{"formula": "AgNbI6", "sg": "P-31c", "xc": "r²SCAN+rVV10", "volumetric mass density [g/cm³]": 5.70, "energy relative to competing phases [meV atom⁻¹]": 24, "cohesive energy of the solid [eV atom⁻¹]": 2.77}
{"formula": "rhombohedral RbHgI₃", "sg": "R3̄, No. 148", "xc": "r2SCAN", "volumetric mass density [g/cm³]": 4.38, "cohesive energy of the solid [eV atom⁻¹]": 1.83}
{"formula": "orthorhombic La₂NBr₃", "sg": "Ibam, No. 72", "xc": "PBE", "volumetric mass density [g/cm³]": 5.24, "energy relative to competing phases [meV atom⁻¹]": 23, "cohesive energy of the solid [eV atom⁻¹]": 4.91}
{"formula": "hexagonal Zr₃Al₃C₅", "sg": "P6̄m2, No. 187", "xc": "PBEsol", "volumetric mass density [g/cm³]": 5.21, "N(EF) [per eV per atom]": 0.15, "expt.": "Zr3Al3C5 (P63/mmc): density = 5.02 g/cm³ (ceramic)"}
{"formula": "hexagonal Mn₃Fe₃GeP₂", "sg": "P6̄, No. 174", "xc": "r2SCAN", "volumetric mass density [g/cm³]": 7.26, "energy relative to competing phases [meV atom⁻¹]": -18, "cohesive energy of the solid [eV atom⁻¹]": 4.24, "N(EF) [per eV per atom]": 0.27}
{"formula": "ScPd2Ga", "sg": "Fm-3m", "xc": "r2SCAN", "volumetric mass density [g/cm³]": 8.55, "energy relative to competing phases [meV atom⁻¹]": -12, "cohesive energy of the solid [eV atom⁻¹]": 4.65, "N(EF) [per eV per atom]": 0.47}
{"formula": "BaNi2PtO6", "sg": "P312", "xc": "r2SCAN", "volumetric mass density [g/cm³]": 6.31, "energy relative to competing phases [meV atom⁻¹]": 12, "cohesive energy of the solid [eV atom⁻¹]": 4.81}
{"formula": "tetragonal LuMgPb", "sg": "I4/mmm, No. 139", "xc": "r2SCAN", "volumetric mass density [g/cm³]": 8.94, "energy relative to competing phases [meV atom⁻¹]": -56, "cohesive energy of the solid [eV atom⁻¹]": 3.39, "N(EF) [per eV per atom]": 0.28}
{"formula": "monoclinic Tl₂CuBeF₆", "sg": "C2/c, No. 15", "xc": "r2SCAN", "volumetric mass density [g/cm³]": 6.35, "cohesive energy of the solid [eV atom⁻¹]": 4.11}
{"formula": "tetragonal RbRaZn₂Sb₄", "sg": "P4mm, No. 99", "xc": "r²SCAN+rVV10", "volumetric mass density [g/cm³]": 6.07, "cohesive energy of the solid [eV atom⁻¹]": 2.62, "N(EF) [per eV per atom]": 0.289}
{"formula": "BaMo2O4", "sg": "P-1", "xc": "r²SCAN+U", "volumetric mass density [g/cm³]": 6.00, "energy relative to competing phases [meV atom⁻¹]": 42}
{"formula": "monoclinic HgTa₂O₆", "sg": "P2₁/c, No. 14", "xc": "PBE", "volumetric mass density [g/cm³]": 9.27, "energy relative to competing phases [meV atom⁻¹]": 8, "cohesive energy of the solid [eV atom⁻¹]": 6.19}
{"formula": "orthorhombic VAl", "sg": "Cmmm, No. 65", "case": "NSP calculation", "xc": "r2SCAN", "volumetric mass density [g/cm³]": 4.61, "cohesive energy of the solid [eV atom⁻¹]": 4.41, "N(EF) [per eV per atom]": 0.53}
{"formula": "Cs2PbAs2", "sg": "Ibam", "xc": "r²SCAN+rVV10", "volumetric mass density [g/cm³]": 5.07, "energy relative to competing phases [meV atom⁻¹]": 95, "cohesive energy of the solid [eV atom⁻¹]": 2.61}
{"formula": "PbBiO2Br", "sg": "Cmcm", "xc": "r²SCAN+rVV10", "volumetric mass density [g/cm³]": 8.62, "cohesive energy of the solid [eV atom⁻¹]": 3.95}
{"formula": "orthorhombic Ca₆NiZnSn", "sg": "Immm, No. 71", "case": "NSP calculation", "xc": "r2SCAN", "volumetric mass density [g/cm³]": 3.03, "cohesive energy of the solid [eV atom⁻¹]": 2.72, "N(EF) [per eV per atom]": 0.681}
{"formula": "hexagonal RbTaS₃", "sg": "P6₃/mmc, No. 194", "xc": "HSEsol", "volumetric mass density [g/cm³]": 4.75, "energy relative to competing phases [meV atom⁻¹]": 68}
{"formula": "tetragonal MoO(PO₄)", "sg": "P4/n, No. 85", "xc": "r²SCAN+U+rVV10", "volumetric mass density [g/cm³]": 4.32, "energy relative to competing phases [meV atom⁻¹]": -44, "expt.": "density = 4.19 g/cm³ (single crystal, X-ray density, X-ray diffraction)"}
{"formula": "rhombohedral LiMnTiI₆", "sg": "R3, No. 146", "xc": "r²SCAN+U+rVV10", "volumetric mass density [g/cm³]": 4.81, "energy relative to competing phases [meV atom⁻¹]": -5}
{"formula": "Si2H3ClF4", "sg": "R3m", "xc": "optB86b-vdW", "volumetric mass density [g/cm³]": 1.50, "energy relative to competing phases [meV atom⁻¹]": 39}
{"formula": "tetragonal K₂Cu₂HfS₄", "sg": "P4₂/mcm, No. 132", "xc": "PBE", "volumetric mass density [g/cm³]": 3.98, "energy relative to competing phases [meV atom⁻¹]": 42, "cohesive energy of the solid [eV atom⁻¹]": 4.12}
{"formula": "orthorhombic BaVS₃", "sg": "Cmc2₁, No. 36", "xc": "r2SCAN", "volumetric mass density [g/cm³]": 4.05, "cohesive energy of the solid [eV atom⁻¹]": 4.77, "expt.": "BaVS3 (hexagonal, P63/mmc): density = 4.28 g/cm³ (X-ray diffraction)"}
{"formula": "orthorhombic Cs₂RbAuGe₄", "sg": "Pmmn, No. 59", "xc": "r²SCAN+rVV10", "volumetric mass density [g/cm³]": 5.02, "cohesive energy of the solid [eV atom⁻¹]": 3.13}
{"formula": "orthorhombic K₂Ca₂CuO₂(CO₃)₂", "sg": "Ccce, No. 68", "xc": "r2SCAN", "volumetric mass density [g/cm³]": 3.34, "energy relative to competing phases [meV atom⁻¹]": 16, "cohesive energy of the solid [eV atom⁻¹]": 5.30}
{"formula": "orthorhombic KCu₄Se₄", "sg": "Cmmm, No. 65", "xc": "r2SCAN", "volumetric mass density [g/cm³]": 4.77, "energy relative to competing phases [meV atom⁻¹]": 8, "cohesive energy of the solid [eV atom⁻¹]": 3.38, "N(EF) [per eV per atom]": 0.49}
{"formula": "CaY2Ir", "sg": "Pnma", "xc": "r2SCAN", "volumetric mass density [g/cm³]": 6.18, "energy relative to competing phases [meV atom⁻¹]": 89, "cohesive energy of the solid [eV atom⁻¹]": 4.85, "N(EF) [per eV per atom]": 0.85}
{"formula": "Cu2PdBr4", "sg": "C2/m", "xc": "r²SCAN+rVV10", "volumetric mass density [g/cm³]": 5.50, "cohesive energy of the solid [eV atom⁻¹]": 3.00}
{"formula": "WCr", "sg": "Pm-3m", "xc": "PBE", "volumetric mass density [g/cm³]": 14.13, "cohesive energy of the solid [eV atom⁻¹]": 6.22, "N(EF) [per eV per atom]": 0.61}
{"formula": "orthorhombic Y(OH)Se·H₂O", "sg": "Pmm2, No. 25", "xc": "r²SCAN+rVV10", "volumetric mass density [g/cm³]": 4.12, "energy relative to competing phases [meV atom⁻¹]": 24, "cohesive energy of the solid [eV atom⁻¹]": 4.51}
{"formula": "monoclinic Mg₂AlSi₂N₅", "sg": "Cc, No. 9", "xc": "r2SCAN", "volumetric mass density [g/cm³]": 3.19, "energy relative to competing phases [meV atom⁻¹]": 86, "cohesive energy of the solid [eV atom⁻¹]": 5.36}
{"formula": "LiReO4", "sg": "R3m", "xc": "PBE", "volumetric mass density [g/cm³]": 2.91, "energy relative to competing phases [meV atom⁻¹]": 36, "cohesive energy of the solid [eV atom⁻¹]": 5.55, "expt.": "LiReO4 (P-1): density = 4.81 g/cm³"}
{"formula": "tetragonal Co₂Be₂Si", "sg": "I4/mmm, No. 139", "xc": "r2SCAN", "volumetric mass density [g/cm³]": 5.99, "energy relative to competing phases [meV atom⁻¹]": 39, "cohesive energy of the solid [eV atom⁻¹]": 4.70, "N(EF) [per eV per atom]": 0.33}